Relaxed structures from a DFT study of interstitial O near the interface of amorphous HfO2 on amorphous InGaZnO4

They can include metastable forms and reference structures, such as a clean host or a free molecule. Learned potentials proposed many of the starting structures, and made any amorphous part.

A periodic cell (Ga20Hf40In20O161Zn20, charge +2), relaxed in HSE06:
261
Lattice="11 0 0 0 11 0 0 0 26.3517" pbc="T T T"
O 7.819 1.049 0.06
O 6.022 8.394 0.133
In 1.688 9.284 0.273
O 4.354 5.698 0.441
O 5.144 0.063 0.467
Ga 0.817 4.322 0.727
O 3.412 8.257 0.669
In 9.459 2.164 0.905
O 10.319 5.576 0.857
Zn 5.199 2.003 1.022
O 0.175 7.94 1.132
O 7.633 9.785 1.524
Zn 6.951 7.501 1.629
O 7.154 5.429 1.714
In 4.809 9.555 1.831
In 1.843 1.028 1.927
In 9.674 9.533 1.886
O 0.714 10.275 1.867
O 0.751 2.846 2.002
O 1.811 5.37 1.967
Zn 7.245 0.586 2.094
O 3.613 2.136 2.201
Ga 8.972 5.51 2.242
In 3.619 6.587 2.211
O 8.766 7.453 2.312
O 6.585 2.414 2.371
Ga 0.645 6.768 2.489
O 9.211 3.667 2.645
O 9.225 0.885 2.669
O 5.323 7.745 2.795
O 3.181 10.439 2.823
Zn 2.915 3.764 2.902
Zn 6.175 4.204 2.941
O 1.98 7.823 3.124
O 5.833 10.836 3.414
O 4.472 4.882 3.467
O 10.444 5.925 3.629
Ga 1.619 9.609 3.583
Zn 4.216 0.93 3.711
In 0.086 3.849 3.793
Zn 8.143 2.447 3.853
O 10.284 9.295 3.939
O 1.212 0.603 4.099
O 7.659 5.992 4.534
In 9.101 7.602 4.527
In 10.188 0.375 4.601
O 1.973 4.019 4.594
In 5.782 7.184 4.753
Ga 6.831 10.375 4.86
O 6.777 3.279 5.043
O 3.675 6.839 4.972
O 7.272 8.645 4.991
O 8.176 0.66 5.246
O 10.213 2.643 5.204
O 3.753 1.7 5.409
O 2.051 9.427 5.436
In 3.627 4.835 5.54
Ga 7.268 4.822 5.899
In 2.024 0.617 6.081
Zn 5.448 2.149 6.079
Ga 3.008 8.031 6.148
O 5.649 5.622 6.315
O 6 0.084 6.361
O 9.928 7.51 6.46
O 10.965 10.757 6.504
O 4.762 8.478 6.733
Zn 0.386 8.81 6.75
Ga 10.667 3.063 6.939
Ga 7.767 0.969 7.092
O 8.344 4.909 7.401
O 1.832 7.461 7.421
O 0.085 4.773 7.455
Ga 4.887 10.144 7.486
O 1.023 1.926 7.605
O 3.309 4.506 7.563
Ga 9.779 6.104 7.581
O 6.508 2.239 7.72
Zn 5.59 6.983 7.722
O 3.148 10.711 7.683
O 9.226 2.172 7.764
Zn 1.768 5.625 8.072
O 8.481 10.614 8.119
In 10.419 0.42 8.444
O 7.208 7.316 8.724
In 7.849 3.45 8.918
O 0.602 9.583 8.864
Zn 2.115 2.265 9.118
O 5.751 10.401 9.07
Ga 4.254 4.529 9.228
Ga 2.398 9.991 9.232
O 4.577 6.42 9.264
O 10.239 6.729 9.326
In 7.591 9.216 9.298
Zn 5.587 1.397 9.443
O 4.007 2.681 9.524
O 6.166 4.457 9.992
O 3.675 8.897 9.954
O 2.446 5.414 10.076
Ga 10.918 8.365 10.076
O 2.273 0.481 10.255
O 7.28 1.919 10.304
O 10.139 0.956 10.43
In 6.384 6.571 10.538
Ga 3.207 7.145 10.499
O 9.083 3.989 10.553
O 9.306 9.081 10.673
Ga 9.678 5.714 10.764
O 1.415 2.754 10.92
O 1.43 7.881 11.03
Ga 4.946 9.879 11.039
O 6.556 8.849 11.151
O 5.144 0.697 11.331
In 8.398 0.614 11.418
Zn 0.751 0.658 11.484
In 3.469 1.85 11.541
Ga 1.774 4.422 11.567
O 8.222 6.43 11.625
Zn 6.758 3.291 11.681
O 0.062 5.216 11.869
O 4.612 6.748 11.862
O 3.567 3.929 12.07
In 9.913 3.227 12.344
O 0.523 10.014 12.529
In 8.611 8.438 12.592
O 4.199 9.412 12.683
O 7.968 2.147 12.906
Ga 4.515 5.216 12.86
Ga 1.146 8.346 12.895
O 6.208 4.497 13.108
O 10.909 1.651 13.167
O 8.47 10.569 13.229
O 2.782 1.084 13.348
O 10.46 7.528 13.304
Zn 5.492 8.205 13.34
O 2.069 6.728 13.434
O 1.349 4.015 13.543
Zn 7.761 5.758 13.617
O 7.204 7.617 13.818
O 9.517 4.577 13.91
Zn 10.438 10.822 13.857
Hf 0.279 5.769 14.056
Zn 3.343 10.326 14.091
Hf 1.546 2.256 14.368
Hf 7.455 1.082 14.663
O 4.318 5.565 14.684
O 1.876 8.826 14.762
O 5.804 2.326 15.101
O 4.638 8.338 15.197
Hf 3.025 7.122 15.253
O 0.521 0.189 15.508
Hf 5.706 4.301 15.455
O 7.471 5.044 15.497
O 6.035 10.872 15.601
O 8.717 2.24 15.704
O 8.864 9.499 15.736
O 3.007 2.707 15.812
O 0.279 2.832 15.868
O 1.698 5.652 15.855
O 10.259 6.044 15.854
O 8.745 10.894 15.886
O 3.303 10.791 16.012
Hf 9.298 4.258 16.059
Hf 4.548 1.276 16.456
O 7.914 8.79 16.504
Hf 5.8 9.017 16.643
Hf 1.431 9.701 16.626
Hf 10.274 1.251 16.829
O 2.571 7.876 17.18
O 10.934 8.293 17.22
O 5.943 7.129 17.255
Hf 1.802 3.42 17.385
O 5.492 4.141 17.392
Hf 0.601 6.388 17.447
O 10.879 4.321 17.612
O 8.368 4.554 17.812
O 10.385 10.636 18.046
O 5.677 1.312 18.075
Hf 9.197 8.878 18.24
O 0.932 1.842 18.267
O 3.341 2.353 18.327
O 2.235 10.316 18.331
O 9.276 2.051 18.4
Hf 6.876 5.83 18.378
O 5.059 9.617 18.425
O 2.064 5.198 18.554
O 7.917 10.409 18.801
O 8.149 7.27 19.017
Hf 3.323 8.633 19.139
Hf 5.089 3.142 19.225
Hf 9.764 3.891 19.296
O 10.527 6.073 19.307
Hf 2.416 0.891 19.661
O 5.604 5.253 19.747
O 1.517 7.802 19.73
Hf 6.234 0.203 19.848
Hf 9.46 0.563 19.775
O 9.919 8.793 20.11
O 6.744 2.456 20.173
O 8.358 4.894 20.328
O 4.431 1.217 20.363
Hf 1.325 5.785 20.398
O 0.338 0.254 20.625
O 4.155 7.601 20.634
O 2.833 9.973 20.647
O 0.394 4.009 20.656
O 4.05 3.765 20.846
O 9.512 2.391 20.863
Hf 9.214 6.738 20.876
O 7.974 0.267 21.116
Hf 0.666 9.166 21.157
O 2.156 1.989 21.381
O 5.905 9.865 21.439
Hf 4.583 5.675 21.63
Hf 7.54 3.518 21.755
O 0.092 6.979 21.78
Hf 0.283 2.268 21.927
O 7.853 7.8 21.858
O 2.477 5.907 22.008
O 6.435 5.159 22.278
Hf 4.107 9.183 22.301
Hf 4.05 2.298 22.354
Hf 7.825 9.747 22.465
O 2.017 8.66 22.622
O 10.03 9.538 22.596
O 8.882 5.48 22.741
O 3.972 0.184 22.852
O 6.105 2.432 22.85
O 5.024 7.346 23.069
O 4.077 4.259 23.239
O 8.622 2.864 23.348
O 0.513 0.817 23.464
O 0.352 3.404 23.543
Hf 7.19 6.658 23.523
Hf 1.48 6.928 23.491
O 8.454 0.024 24.07
O 7.16 8.708 24.123
O 3.189 2.07 24.303
Hf 9.603 4.42 24.393
Hf 10.341 10.397 24.437
O 3.933 9.231 24.497
O 6.063 0.298 24.563
Hf 7.19 2.022 24.629
O 0.043 5.997 24.599
O 2.92 6.326 24.72
Hf 4.066 0.208 24.888
O 5.859 5.832 24.891
O 0.572 8.6 24.915
Hf 1.139 2.035 25.023
Hf 3.927 4.349 25.199
O 8.489 6.289 25.151
Hf 4.563 7.407 25.339
O 5.497 3.045 25.73
O 8.164 3.606 25.676
Hf 7.228 10.016 25.798
O 10.739 0.773 25.944
O 10.678 3.305 25.939
Hf 10.113 7.251 25.878
O 9.248 9.196 25.904
O 2.191 3.675 26.001
O 2.322 0.346 26.12
Zn 6.769 4.823 26.286

A periodic cell (Ga20Hf40In20O161Zn20, charge +1, net moment 1 μB), relaxed in HSE06:
261
Lattice="11 0 0 0 11 0 0 0 26.3517" pbc="T T T"
O 7.923 1.093 0.07
O 6.055 8.431 0.111
In 1.71 9.333 0.251
O 4.352 5.745 0.434
O 5.197 0.106 0.496
Ga 0.836 4.33 0.714
O 3.427 8.302 0.669
In 9.615 2.088 0.944
O 10.375 5.606 0.875
Zn 5.214 2.041 1.019
O 0.186 7.971 1.132
O 7.676 9.797 1.515
Zn 6.966 7.48 1.571
O 7.185 5.418 1.661
In 4.839 9.574 1.818
In 1.886 1.033 1.919
In 9.697 9.504 1.887
O 0.731 10.294 1.874
O 0.722 2.817 1.977
O 1.829 5.358 1.976
Zn 7.264 0.602 2.063
O 3.629 2.157 2.219
Ga 8.993 5.507 2.221
In 3.616 6.623 2.184
O 8.76 7.44 2.33
O 6.574 2.408 2.423
Ga 0.641 6.76 2.468
O 9.225 3.671 2.644
O 9.234 0.89 2.71
O 5.346 7.746 2.765
O 3.2 10.448 2.833
Zn 2.937 3.797 2.878
Zn 6.186 4.226 2.866
O 1.978 7.82 3.115
O 5.856 10.828 3.409
O 4.507 4.896 3.456
O 10.459 5.926 3.638
Ga 1.631 9.612 3.571
Zn 4.252 0.938 3.711
Zn 8.136 2.456 3.849
In 0.087 3.838 3.793
O 10.279 9.275 3.947
O 1.197 0.605 4.107
O 7.662 5.958 4.537
In 9.102 7.576 4.539
In 10.175 0.349 4.614
O 1.981 4.015 4.571
In 5.791 7.149 4.709
O 3.681 6.83 4.95
Ga 6.827 10.351 4.865
O 7.263 8.617 5.007
O 6.806 3.239 5.104
O 10.203 2.643 5.216
O 8.169 0.627 5.271
O 3.742 1.697 5.405
O 2.042 9.425 5.425
In 3.647 4.82 5.506
Ga 7.266 4.805 5.916
In 2.002 0.626 6.069
Zn 5.427 2.152 6.087
Ga 2.989 8.019 6.112
O 5.959 0.072 6.347
O 5.639 5.611 6.299
O 9.889 7.483 6.501
O 10.951 10.712 6.521
O 4.719 8.485 6.73
Zn 0.356 8.767 6.778
Ga 10.617 3.057 6.958
Ga 7.711 0.972 7.091
O 1.818 7.43 7.389
O 3.292 4.449 7.511
O 0.023 4.766 7.495
O 8.302 4.909 7.451
Ga 4.826 10.152 7.469
O 0.977 1.912 7.598
O 6.453 2.221 7.747
Ga 9.726 6.114 7.672
Zn 5.551 6.983 7.686
O 3.083 10.722 7.69
O 9.179 2.166 7.785
Zn 1.741 5.572 7.991
O 8.411 10.608 8.114
In 10.36 0.375 8.427
O 7.152 7.305 8.712
In 7.805 3.44 8.945
O 0.494 9.51 8.917
Zn 2.042 2.197 9.138
O 5.682 10.39 9.06
Ga 4.209 4.473 9.18
O 4.504 6.382 9.198
Ga 2.286 9.962 9.196
In 7.491 9.213 9.267
O 10.164 6.729 9.428
Zn 5.497 1.365 9.485
O 3.929 2.643 9.556
O 3.578 8.847 9.864
O 6.092 4.456 9.958
O 2.385 5.327 9.995
Ga 10.822 8.375 10.244
O 2.169 0.415 10.277
O 7.145 1.963 10.326
O 10.094 0.888 10.401
Ga 3.122 7.064 10.373
In 6.291 6.522 10.506
O 8.98 3.975 10.686
O 9.145 9.095 10.708
O 1.337 2.709 10.921
Ga 9.598 5.702 10.868
O 1.439 7.824 11.029
Ga 4.733 9.804 11.011
O 6.285 8.721 11.09
O 4.962 0.572 11.341
In 8.35 0.715 11.392
Zn 0.652 0.574 11.526
Ga 1.69 4.389 11.504
In 3.362 1.823 11.583
O 8.114 6.465 11.643
Zn 6.864 3.385 11.709
O 4.462 6.682 11.815
O 0.062 5.248 11.915
O 3.428 3.91 12.122
In 9.951 3.216 12.53
In 8.027 8.613 12.47
O 0.498 9.834 12.511
O 3.68 9.236 12.649
Ga 1.793 8.544 12.801
O 8.049 2.226 12.898
Ga 4.427 5.18 12.874
O 7.646 10.619 12.947
O 6.148 4.507 13.111
O 10.877 1.486 13.174
O 10.346 7.36 13.233
Zn 5.138 8.039 13.333
O 2.781 1.013 13.397
O 2.038 6.778 13.531
O 1.18 3.85 13.591
Zn 7.729 5.805 13.66
O 6.891 7.553 13.763
O 9.7 8.245 13.945
O 9.455 4.658 13.963
Zn 10.549 10.573 13.985
Hf 0.404 5.626 14.174
Zn 3.37 10.342 14.3
Hf 1.504 2.072 14.499
Hf 7.44 0.992 14.594
O 4.292 5.585 14.69
O 1.901 8.886 14.845
O 5.697 2.304 15.064
O 4.642 8.36 15.239
O 9.069 10.943 15.203
Hf 5.687 4.275 15.39
Hf 3.013 7.165 15.391
O 0.744 0.301 15.527
O 7.379 5.208 15.589
O 8.481 2.389 15.706
O 6.162 10.88 15.749
O 2.925 2.654 15.855
O 0.155 2.783 15.928
O 1.724 5.597 15.87
O 10.291 6.02 15.863
Hf 9.193 4.301 16.16
O 3.473 10.777 16.158
Hf 10.022 1.179 16.524
Hf 4.59 1.341 16.558
Hf 5.815 9.088 16.756
Hf 1.269 9.711 16.787
O 7.482 8.077 16.936
O 2.361 7.843 17.206
O 10.785 8.242 17.17
O 5.428 4.3 17.324
Hf 1.79 3.373 17.488
Hf 0.588 6.392 17.47
O 10.88 4.342 17.638
O 5.039 7.414 17.813
O 10.479 10.61 17.763
O 8.307 4.678 17.91
O 5.889 1.498 18.075
Hf 6.729 6.142 18.16
Hf 9.02 8.761 18.153
O 9.355 1.977 18.263
O 3.506 2.321 18.272
O 2.248 10.261 18.382
O 5.142 9.908 18.545
O 2.091 5.161 18.576
O 7.972 10.426 18.551
O 1.067 1.994 18.656
Hf 3.545 8.523 19.048
Hf 5.244 3.243 19.182
O 8.106 7.212 19.218
Hf 9.821 3.763 19.284
O 10.581 6.157 19.315
Hf 9.685 0.411 19.624
Hf 2.577 0.866 19.697
O 5.817 5.331 19.688
O 1.671 7.791 19.735
Hf 6.327 0.259 19.766
O 9.987 9.034 19.954
O 6.856 2.547 20.205
O 4.577 1.295 20.382
Hf 1.365 5.785 20.395
O 8.612 4.771 20.489
O 0.54 0.19 20.609
O 3.027 9.95 20.627
O 9.726 2.189 20.715
O 0.393 4.051 20.721
O 4.278 7.61 20.661
O 4.185 3.845 20.809
O 8.124 0.173 20.916
Hf 9.245 6.653 20.917
Hf 0.785 9.15 21.055
O 2.281 2.018 21.392
O 6.006 9.931 21.456
Hf 4.657 5.738 21.609
Hf 7.547 3.589 21.776
O 0.139 7.027 21.753
Hf 0.382 2.24 21.869
O 7.945 7.825 21.881
O 2.539 5.944 21.992
Hf 4.138 2.35 22.338
O 6.494 5.241 22.281
Hf 4.193 9.25 22.27
Hf 7.917 9.779 22.389
O 2.081 8.702 22.603
O 10.094 9.56 22.571
O 8.914 5.57 22.828
O 4.06 0.248 22.858
O 6.181 2.462 22.911
O 5.081 7.407 23.097
O 8.775 2.846 23.211
O 4.14 4.298 23.224
O 0.604 0.822 23.453
O 0.426 3.394 23.525
Hf 1.529 6.981 23.454
Hf 7.235 6.739 23.57
O 8.523 0.115 24.016
O 7.243 8.786 24.106
O 3.255 2.122 24.311
Hf 9.698 4.408 24.32
Hf 10.411 10.413 24.377
O 3.971 9.291 24.507
O 6.133 0.334 24.604
Hf 7.37 1.978 24.553
O 0.086 6.023 24.576
O 2.945 6.365 24.703
Hf 4.137 0.257 24.889
O 5.879 5.876 24.896
O 0.626 8.631 24.897
Hf 1.201 2.065 24.998
Hf 3.968 4.373 25.188
O 8.498 6.398 25.222
Hf 4.572 7.444 25.32
O 8.178 3.66 25.484
O 5.514 3.121 25.792
Hf 7.291 10.032 25.788
O 10.825 0.78 25.928
O 10.696 3.316 25.929
Hf 10.159 7.276 25.85
O 9.31 9.246 25.882
O 2.221 3.703 26.004
O 2.391 0.379 26.137
Zn 6.798 4.793 26.228

A periodic cell (Ga20Hf40In20O161Zn20, charge +1, net moment 1 μB), relaxed in HSE06:
261
Lattice="11 0 0 0 11 0 0 0 26.3517" pbc="T T T"
O 7.918 1.088 0.071
O 6.055 8.431 0.107
In 1.713 9.332 0.248
O 4.358 5.741 0.431
O 5.195 0.107 0.494
Ga 0.845 4.333 0.712
O 3.429 8.299 0.666
In 9.606 2.1 0.932
O 10.38 5.606 0.871
Zn 5.216 2.04 1.015
O 0.19 7.971 1.131
O 7.673 9.794 1.516
Zn 6.968 7.483 1.566
O 7.187 5.421 1.658
In 4.84 9.574 1.815
In 1.886 1.036 1.915
In 9.7 9.512 1.877
O 0.736 10.294 1.869
O 0.731 2.825 1.978
O 1.832 5.364 1.975
Zn 7.264 0.602 2.061
O 3.632 2.159 2.215
Ga 8.997 5.507 2.212
In 3.617 6.623 2.177
O 8.762 7.439 2.323
O 6.575 2.411 2.42
Ga 0.644 6.764 2.47
O 9.225 3.671 2.636
O 9.236 0.892 2.696
O 5.346 7.745 2.76
O 3.203 10.448 2.832
Zn 2.938 3.798 2.879
Zn 6.18 4.23 2.854
O 1.981 7.823 3.119
O 5.855 10.831 3.404
O 4.507 4.902 3.457
O 10.458 5.926 3.632
Ga 1.634 9.617 3.57
Zn 4.251 0.941 3.707
Zn 8.133 2.459 3.843
In 0.087 3.841 3.788
O 10.275 9.28 3.938
O 1.201 0.607 4.102
O 7.657 5.958 4.536
In 9.094 7.582 4.523
In 10.173 0.356 4.599
O 1.98 4.016 4.57
In 5.787 7.143 4.701
Ga 6.823 10.352 4.862
O 3.681 6.834 4.955
O 7.254 8.616 5.003
O 6.807 3.233 5.107
O 10.2 2.64 5.203
O 8.165 0.63 5.261
O 3.738 1.703 5.4
O 2.036 9.428 5.429
In 3.639 4.823 5.51
Ga 7.259 4.803 5.912
In 1.999 0.635 6.07
Zn 5.421 2.155 6.085
Ga 2.986 8.021 6.116
O 5.957 0.075 6.344
O 5.631 5.605 6.297
O 9.891 7.493 6.477
O 10.947 10.729 6.503
O 4.71 8.496 6.736
Zn 0.359 8.779 6.752
Ga 10.611 3.053 6.946
Ga 7.704 0.978 7.081
O 8.298 4.91 7.445
O 1.811 7.426 7.386
O 3.281 4.451 7.519
O 0.027 4.764 7.46
Ga 4.824 10.163 7.474
O 0.969 1.919 7.605
Ga 9.732 6.108 7.626
O 6.442 2.223 7.749
Zn 5.54 6.986 7.673
O 3.088 10.748 7.695
O 9.168 2.17 7.774
Zn 1.732 5.576 7.999
O 8.409 10.611 8.097
In 10.357 0.379 8.413
O 7.138 7.311 8.697
In 7.797 3.439 8.942
O 0.514 9.527 8.875
O 5.686 10.407 9.065
Zn 1.999 2.237 9.165
Ga 4.193 4.483 9.185
O 4.493 6.391 9.191
In 7.494 9.216 9.248
Ga 2.294 9.994 9.205
O 10.18 6.711 9.377
Zn 5.483 1.383 9.486
O 3.905 2.658 9.576
O 3.591 8.873 9.861
O 6.079 4.457 9.958
O 2.376 5.343 10.016
Ga 10.842 8.358 10.164
O 2.148 0.446 10.289
O 7.138 1.969 10.329
O 10.09 0.879 10.386
Ga 3.122 7.084 10.364
In 6.279 6.53 10.491
O 9.006 3.953 10.665
O 9.176 9.06 10.651
Ga 9.581 5.689 10.808
O 1.295 2.757 10.944
O 1.448 7.871 10.989
Ga 4.76 9.823 11.004
O 6.312 8.736 11.088
O 4.959 0.595 11.35
In 8.352 0.721 11.385
Zn 0.628 0.589 11.539
Ga 1.648 4.438 11.546
In 3.347 1.846 11.588
O 8.104 6.445 11.595
Zn 6.835 3.376 11.719
O 4.467 6.707 11.813
O 0.025 5.357 11.91
O 3.38 3.926 12.17
In 8.105 8.558 12.418
In 9.932 3.235 12.545
O 0.484 9.844 12.507
O 3.713 9.27 12.644
Ga 1.825 8.605 12.765
O 8.026 2.214 12.896
Ga 4.414 5.201 12.865
O 7.782 10.563 12.948
O 6.132 4.521 13.108
O 10.861 1.504 13.184
Zn 5.185 8.074 13.343
O 2.751 1.056 13.401
O 9.946 7.474 13.402
O 1.968 6.846 13.486
O 1.075 3.942 13.608
Zn 7.71 5.808 13.687
O 6.952 7.583 13.755
O 9.392 4.667 13.963
Zn 10.571 10.557 14.018
Hf 0.273 5.766 14.145
Zn 3.375 10.405 14.295
O 10.523 8.104 14.395
Hf 1.473 2.147 14.487
Hf 7.464 0.97 14.597
O 4.258 5.6 14.677
O 1.978 8.963 14.831
O 5.701 2.306 15.055
O 4.675 8.334 15.242
O 9.079 10.915 15.231
Hf 2.987 7.198 15.346
Hf 5.643 4.276 15.389
O 0.763 0.323 15.534
O 7.337 5.198 15.625
O 8.482 2.357 15.705
O 6.177 10.876 15.738
O 1.65 5.685 15.807
O 2.912 2.683 15.852
O 0.144 2.777 15.946
O 10.208 5.99 15.91
Hf 9.166 4.274 16.183
O 3.506 10.791 16.167
Hf 10.032 1.159 16.537
Hf 4.6 1.361 16.561
Hf 5.827 9.088 16.752
Hf 1.302 9.724 16.784
O 7.501 8.088 16.922
O 2.385 7.857 17.187
O 10.806 8.247 17.165
O 5.383 4.264 17.319
Hf 1.781 3.35 17.506
Hf 0.579 6.387 17.455
O 10.88 4.329 17.652
O 5.067 7.414 17.829
O 10.5 10.602 17.778
O 8.291 4.641 17.931
O 5.899 1.491 18.077
Hf 9.034 8.759 18.147
Hf 6.736 6.135 18.153
O 9.361 1.969 18.27
O 3.505 2.304 18.275
O 2.271 10.259 18.383
O 2.09 5.161 18.55
O 5.157 9.902 18.551
O 7.989 10.423 18.553
O 1.068 1.974 18.673
Hf 3.562 8.515 19.042
Hf 5.248 3.234 19.185
O 8.111 7.203 19.204
Hf 9.822 3.755 19.295
O 10.584 6.154 19.316
Hf 9.695 0.407 19.631
Hf 2.59 0.854 19.704
O 5.825 5.316 19.679
O 1.684 7.786 19.725
Hf 6.335 0.251 19.766
O 9.991 9.01 19.96
O 6.865 2.544 20.206
O 4.587 1.292 20.386
Hf 1.37 5.782 20.382
O 8.625 4.773 20.503
O 0.547 0.176 20.615
O 3.037 9.941 20.628
O 9.733 2.184 20.725
O 0.409 4.044 20.714
O 4.287 7.601 20.661
O 4.185 3.842 20.807
O 8.131 0.168 20.918
Hf 9.251 6.662 20.912
Hf 0.795 9.137 21.051
O 2.29 2.01 21.395
O 6.01 9.929 21.459
Hf 4.66 5.733 21.606
O 0.149 7.023 21.748
Hf 7.547 3.588 21.775
Hf 0.393 2.238 21.87
O 7.941 7.824 21.875
O 2.542 5.938 21.985
Hf 4.143 2.348 22.339
O 6.499 5.24 22.279
Hf 4.199 9.246 22.27
Hf 7.922 9.777 22.391
O 2.087 8.694 22.602
O 10.095 9.555 22.574
O 8.922 5.581 22.835
O 4.062 0.245 22.858
O 6.183 2.46 22.912
O 5.085 7.405 23.099
O 8.769 2.854 23.219
O 4.145 4.296 23.222
Hf 1.535 6.972 23.449
O 0.61 0.821 23.454
O 0.427 3.394 23.523
Hf 7.242 6.738 23.568
O 8.525 0.115 24.018
O 7.253 8.781 24.108
O 3.262 2.122 24.312
Hf 9.701 4.409 24.323
Hf 10.414 10.414 24.376
O 3.973 9.287 24.507
O 6.135 0.33 24.602
Hf 7.367 1.979 24.558
O 0.092 6.023 24.576
O 2.95 6.359 24.7
Hf 4.138 0.254 24.887
O 5.885 5.872 24.892
O 0.628 8.632 24.896
Hf 1.206 2.065 24.999
Hf 3.976 4.369 25.185
O 8.501 6.392 25.228
Hf 4.576 7.441 25.315
O 8.194 3.649 25.505
O 5.527 3.115 25.785
Hf 10.163 7.276 25.849
Hf 7.294 10.031 25.787
O 10.823 0.786 25.928
O 10.708 3.32 25.928
O 9.315 9.248 25.886
O 2.23 3.701 26.005
O 2.391 0.38 26.134
Zn 6.81 4.795 26.223
